Simulation summary

* bare W(110), surface W atom (bonded to 10 W, and to N of the adsorbate; 0.1 Å above the adsorbate-free surface's top heavy atom; one of 4 alike) beside the adsorbed product of the step N2H4 → NH2* + NH2* (N2H4 dissociates at its N-N bond), coverage 0.88 per nm²: r²SCAN ΔSCF on r²SCAN+rVV10 geometries (remark: its lab check passed, but had no case like this; the product may have lower forms) W 4f7/2 binding energy (referenced to the Fermi level, calibrated to one measured line) 31.20 eV, ΔE_B(W 4f7/2) relative to the substrate line -0.19 eV, W 4f7/2 XPS shift due to initial-state effects, measured from the substrate's own peak -0.05 eV, final-state contribution to the W 4f7/2 core-level shift relative to the substrate peak -0.14 eV